Calculated properties

Compound; Space group; Case; Method; Remark; Surface formation energy [J/m2]
CsIF6 (cesium hexafluoroiodate(V)); R-3; (11-20) face, 12.2 Å thick film; PET-MAD-S 1.6 (machine-learned potential); -; 0.06
Sc5SiS5(100) surface; C2/m; 5.5 Å thick film; MACE-MPA-0 (machine-learned potential); -; 1.44
ZrAuGa(11-20) surface; P-6m2; 6.5 Å thick film; HISS; doubtful: it includes the strain energy of another functional's geometry; 1.93
HfAu2Al; P63/mmc; (10-10) surface, 11.4 Å film; WC; doubtful: it includes the strain energy of another functional's geometry; 2.01
Sr4IrAu(101) surface; P4/mmm; 8.5 Å thick film; GGA-PBEsol; -; 0.46
MgZn2(001) surface; C2/c; 4.8 Å thick film; GGA-PBEsol; -; 0.64
GaB2P3(100) surface; Imm2; 6.7 Å thick film; r2SCAN+SOC; doubtful: it includes the strain energy of another functional's geometry; 1.21
FrPbCO3F(11-20) surface; P-6m2; 8.1 Å thick film; HSE06; doubtful: the cells may differ in a second way, such as a distortion that only some of them made, so their differences needn't come from the stated change; 0.19
Pt3Sn2(110) surface; Pnma; 8.9 Å thick film; r²SCAN; -; 1.14
UCoP2(100) surface; P4/nmm; 7.3 Å thick film; BEEF-vdW; doubtful: it includes the strain energy of another functional's geometry; 1.59
CaRu2O6(11-20) surface; P-31m; 5.2 Å thick film; HSE06; doubtful: it includes the strain energy of another functional's geometry; 0.29
Sc2ZnGa(110) surface; Fm-3m; 7.0 Å thick film; HSE06; doubtful: it includes the strain energy of another functional's geometry; 1.39
BaInTeO6; P312; (11-20) surface, 10.9 Å film; HISS; doubtful: it includes the strain energy of another functional's geometry; 0.92
Au2Ga2Sb(0001) surface; P63/mmc; 6.4 Å thick film; PET-OMat-S (machine-learned potential); -; 0.42
TaReSi(10-10) surface; P-62m; 5.9 Å thick film; PET-OMat-S (machine-learned potential); -; 2.55
Mn2Pd6Ag; C2/m; (001) surface, 7.8 Å film; WC; "not the ground state; doubtful: it includes the strain energy of another functional's geometry"; 2.11
RaAs2O6(11-20) surface; P-31m; 9.9 Å thick film; rMS-RPBEl; doubtful: it includes the strain energy of another functional's geometry; 0.39
TiNb2Ru3(11-20) surface; P-3m1; 6.6 Å thick film; r²SCAN; -; 2.17
ordered In0.8Ga0.2Te0.6Se0.4(11-20) surface; R-3m; 6.3 Å thick film; r²SCAN; doubtful: the cell's symmetry or starting geometry may have kept it from a lower structure; 0.28
YPdAuAg(100) surface; I-4m2; 6.2 Å thick film; r²SCAN; -; 1.19
MgAgBi; F-43m; (110) surface, 21.1 Å film; r2SCAN+SOC; doubtful: it includes the strain energy of another functional's geometry; 0.53
Zr3Co2PdAl3(10-10) surface; P-62m; 6.0 Å thick film; MACE-MPA-0 (machine-learned potential); -; 1.97
La2YSc(11-20) surface; R3m; 3.5 Å thick film; r²SCAN; -; 1.01
Zr2TiN; Immm; (100) surface, 4.9 Å film; HSE06; doubtful: it includes the strain energy of another functional's geometry; 2.29
HgZn2S3(010) surface; Cmc21; 10.2 Å thick film; r²SCAN; -; 0.46
Zr2NiSi2; C2/m; (010) surface, 7.7 Å film; HSE06; doubtful: it includes the strain energy of another functional's geometry; 2.51
ordered Rb0.5K0.5ZnP(11-20) surface; P-3m1; 10.1 Å thick film; PBEsol+D3; doubtful: it includes the strain energy of another functional's geometry; 0.68
CuIn2Se3Cl(010) surface; Cm; 4.1 Å thick film; LDA; doubtful: it includes the strain energy of another functional's geometry; 0.45
FrLuS2(11-20) surface; R-3m; 9.9 Å thick film; r²SCAN; -; 0.55
Ti2Mo6Al(110) surface; C2/m; 8.3 Å thick film; GGA-PBEsol; -; 2.96
KMgSbCl6(11-20) surface; P312; 6.7 Å thick film; r²SCAN; -; 0.14
RhPd8; I4/mmm; (110) surface, 5.8 Å film; r²SCAN; -; 1.71